First-principles data

Formula  Symmetry  System  Method  Energy of formation [eV]
indium mononitride (InN)  F-43m  neutral interstitial Cu (Cu<sub>i</sub>), indium-rich, 32 atoms/cell  MACE-MPA-0 (machine-learned potential)  2.49
Ge<sub>2</sub>Si<sub>5</sub>C  Pmm2  neutral C vacancy defect (VC), 32 atoms per supercell, pure elements as reference  MACE-MPA-0 (machine-learned potential)  0.36
CoNi<sub>3</sub>  Cmmm  neutral Ni vacancy defect (VNi) (next to 2 Co and 10 Ni), cobalt-rich, 32 atoms/cell  PET-OMat-S (machine-learned potential)  1.54
Al<sub>2</sub>Ga<sub>4</sub>P<sub>3</sub>As<sub>3</sub>  P1  neutral P-on-Ga antisite (PGa) (site 2 of 4), 36 atoms per supercell, pure elements as reference  r2SCAN  3.03